Q: What does HSE06 give for In$_2$AlN$_3$ (P-3m1, trigonal) ((0001) biaxial strain, ε = -1.6%)?
A: The calculated smallest direct gap is 2.397 eV.